Computed values

elementary step CH3NCH2* + * → CH3NCH* + H* on Pt(111) by rev-vdW-DF2 (remark: not checked against measurements) -> reaction energy E_rxn, non-interacting separate adsorbates -0.29 eV
isolated Ti adatom on Ru(0001) under 3% biaxial tensile strain by RPBE (remark: not checked against measurements) -> ΔE_hop, easy direction 0.351 eV
free-standing GeO2(001) thin film (rutile, P42/mnm, 10 cation layers), 2×2 in-plane cell, uptake of 8 H2O per face per 78 Å² by one-shot HSE06 on r2SCAN+rVV10 orbitals and geometries (remark: not checked against measurements; sensitive to the arrangement of H; the k-mesh can miss a band edge) -> ionization energy averaged over both surfaces 7.28 eV, EA (average of both surfaces) 3.18 eV, calculated band gap (counting any surface states) 4.10 eV
Rh(cyclo-CCHCHCHCH)(CH2CHCHCH2)* → Rh(CH2CHCHCH2)* + cyclo-CCHCHCHCH* on Rh(100) by harmonic transition-state theory on optB88-vdW//rev-vdW-DF2 (remark: the same calculation in rev-vdW-DF2 missed its lab check on barriers; an adsorbate's ring lies on the surface, and has nearly left its metal) -> log10 of the forward rate constant in s⁻¹ at 200 °C 3.8, log10 of the forward rate constant in s⁻¹ at 300 °C 5.3, log10 of the forward rate constant in s⁻¹ at 400 °C 6.4
Gd-substituted polar orthorhombic HfO2 with Gd on 6.25% of cation sites and 1.56% of the O sites vacant to compensate it, -3% biaxially strained (111) film, disorder represented by a single Hf30Gd2O63 SQS, concerted polarization flip along the tetragonal pathway by r2SCAN+rVV10 (remark: not checked against measurements) -> polarisation switching barrier 47.1 meV per formula unit, relative energy of the reversed state (initial state = 0, dopants not redistributed) 29.4 meV per formula unit, half the switched polarization along c 52.6 μC/cm², out-of-plane Ps 31.7 μC/cm²
CH2CHCH* → CH2CCH* + H* on Al/Rh-terminated RhAl(110) with 5.9 preadsorbed Al(CH3) per nm², in-plane cell area 1.01 nm² by r2SCAN+rVV10//rev-vdW-DF2 (remark: the same calculation in rev-vdW-DF2 missed its lab check on clean surfaces' barriers; the layer rearranges into a higher form than its reference, and a lower one may exist; an adsorbed state may be short-lived; the barrier may be far too high, as the path may not begin at the reactant's lowest pose; only an estimate, as no saddle converged) -> activation barrier relative to the adsorbed reactant 1.23 eV
HF-induced splitting of Ge(OGeH3)2(OH)-OGeH3 (GeO2 model cluster) at its Ge–O bond with H3O⁺ as co-reactant under aqueous conditions, 3 additional explicit water molecules, 1 M preassociated etchant, associative pathway by LC-ωPBE-D3(BJ)/SMD//B3LYP-D4 (remark: this method missed its lab check) -> Gibbs free energy of the reactant complex relative to the separated reactants at 25 °C 12.1 kJ mol⁻¹, ΔG(separated reactants → TS1) for Ge-F formation with 2 H transfers at 25 °C 38.3 kJ mol⁻¹, ΔG(INT) vs. separated reactants (adduct, 25 °C) 8.6 kJ mol⁻¹, ΔG‡(TS2) with respect to the separated reactants for Ge–O bond scission at 25 °C 24.4 kJ mol⁻¹, G(product complex) − G(separated reactants) at 25 °C 9.2 kJ mol⁻¹
pre-reaction complex of the gas-phase protonolysis Ta(N(CH3)2)5 + CH3OH → Ta(N(CH3)2)4(CH3O) + HN(CH3)2, spin multiplicity 1 by ωB97X-D3(BJ) -> interatomic distance R(Ta-N) for the bond cleaved during the reaction 2.07 Å, Mayer bond order (MBO) of the Ta–N bond cleaved during the reaction 0.99, interatomic distance R(H-O) for the bond cleaved during the reaction 0.96 Å, Mayer bond order (MBO) of the H–O bond cleaved during the reaction 0.92, r_Ta–O (bond formed during the reaction) 2.43 Å, Mayer bond order of the Ta–O bond formed in the reaction 0.30
amorphous oxide of Ga and Zn in the atomic ratio 5:1, Ga atom (bonded to 5 O; 2.85 Å from the defect) at interstitial H (charge +1; as a hydroxyl; nearest metals Ga at 2.4 Å, Ga at 2.5 Å, Ga at 2.9 Å, Ga at 3.1 Å and Zn at 3.3 Å) by LAK on r2SCAN geometries (remark: such values missed their lab check; a learned potential made the glass) -> NQCC C_Q for Ga-71 23.3 MHz
Hf1 N1 (Fm-3m, cubic), tensile loading in the [111] direction, uniaxial stress state by DFT (r2SCAN) (remark: past the first instability in r2SCAN) -> E_strain at tensile strain ε = 20% 432.6 meV atom⁻¹, E_strain at tensile strain ε = 22.5% 541.9 meV atom⁻¹, E_strain at tensile strain ε = 25% 661.7 meV atom⁻¹, E_strain at tensile strain ε = 27.5% 791.4 meV atom⁻¹, E_strain at tensile strain ε = 30% 929.9 meV atom⁻¹, E_strain at tensile strain ε = 32.5% 1076.2 meV atom⁻¹
otherwise unpassivated GaN(10-10) surface, reaction NH3(g) + C2H5* → NH2* + C2H6(g) (exchange with a surface group; the molecule's H atom bonds to the surface group's C atom, and the rest of the molecule stays on the surface) at a surface Ga atom, co-adsorbed H on an adjacent N, slab supercell with 1.32 nm² surface area per side by transition-state theory on r2SCAN+rVV10 (remark: not checked against measurements) -> log10(rate/s⁻¹) per free site from the gas at 1 Torr, 700 °C 2.5, log10(rate/s⁻¹) per free site from the gas at 1 Torr, 900 °C 2.5, log10(rate/s⁻¹) per free site from the gas at 1 Torr, 1100 °C 2.6, log10 of the rate coefficient in s⁻¹ for crossing the barrier out of the adsorbed state at 700 °C 5.5, log10 of the rate coefficient in s⁻¹ for crossing the barrier out of the adsorbed state at 900 °C 6.8, log10 of the rate coefficient in s⁻¹ for crossing the barrier out of the adsorbed state at 1100 °C 7.8
As-doped GaN (P63mc, 6.25% of N sites substituted, 2.7×10²¹ cm⁻³), periodically doped with neutral impurities, r2SCAN cell parameters from before doping, excluding SOC by LAK on r2SCAN geometries (remark: not checked against measurements; the valence band edge is ill-defined) -> calculated mean position of the lowest impurity band within the gap above E_VBM 0.19 eV, calculated lower edge of the lowest in-gap impurity band relative to the VBM -0.08 eV, calculated upper edge of the lowest in-gap impurity band above the VBM 1.18 eV, occupancy of the lowest in-gap impurity band 100 %, As character of the lowest in-gap impurity band 26 %, projection onto As's neighbours of the lowest-lying in-gap impurity band 20 %
amorphous Si2N2O surface bearing 1.7 NH2 groups, 3.4 OH groups and 3.4 NH groups per square nanometer, etch step (*NH)(*O)Si(OH)2 + H2O(g) → (*NH)Si(OH)3 + *OH (H2O breaking the Si-O back bond, with a neighbouring group of the surface as the proton's relay; once the site has reacted with 1 H2O), Si site with initial Si-O bond lengths of 1.62, 1.63 and 1.66 Å and Si-N of 1.71 Å, cleavage of the 1.66 Å bond, 1.18 nm² surface cell by HSE06-D3(BJ)//r2SCAN+rVV10 (remark: one patch of a glass that a learned potential made; one site of one small amorphous model; the surface is metastable, as it has a lower form) -> calculated thin-slab bandgap (before the etch step, surface states included) 5.05 eV, E_HOMO − E_vac of the slab before reaction -5.99 eV, pre-reaction lowest unoccupied energy level of the slab with respect to vacuum -0.93 eV
hydroxylated monoclinic HfO2(-111), with 2.3 terminal OH and 2.3 bridging OH per nm², reaction O-H* + O-Hf(OtBu)3* → (O)2Hf(OtBu)2* + tBuOH (later ligand exchange; following O-H* + Hf(OtBu)4 → O-Hf(OtBu)3* + tBuOH; the grafted Hf is bonded to two O of the surface), 1.31 nm² cell by r2SCAN+rVV10 (remark: may be largely strain; other bonds change too) -> Hf-O bond length of the newly formed bond in the product 1.95 Å
transition state of the gas-phase protolysis Sc(Me-amd)Cp2 + HCl → ScCp2Cl + HMe-amd, singlet path, step 1 of 2; HMe-amd: N,N'-dimethylacetamidine, Me-amd: N,N'-dimethylacetamidinate by ωB97X-D3(BJ) -> r_H–N (bond formed during the reaction) 1.45 Å, Mayer bond order of the H–N bond formed in the reaction 0.20
hexagonal La2O3 (P-3m1, trigonal), Ge–O defect pair (Ge_{La}–O_{i}), charge 0, spin 1/2, about C1 symmetry, nucleus: La with 7 O at 2.36 to 2.72 Å, 2.49 Å from the atom with the most spin by r2SCAN on HSE06 geometries (remark: this charge is never the stable one; the isotropic part lacks core polarization) -> A_iso(¹³⁹La) 82.1 MHz, anisotropic ¹³⁹La hyperfine coupling constant b (A∥ = a + 2b) 29.2 MHz